DFT results

ZnMg2As2 in P3m1; DFT (r2SCAN); electron mass (in the ab plane) 0.24 m_e; electron mass (along c) 0.22 m_e
Nb2O5 in P212121; DFT (r2SCAN); electron mass (along a) 3.5 m_e; electron mass (along b) 5.9 m_e; electron mass (along c) 6.3 m_e [expt.: Nb2O5 (phase not stated): electron mass 3 m_e (density-of-states); Nb2O5 (α): electron mass 4 m_e (oxygen-deficient, n-type, Seebeck effect)]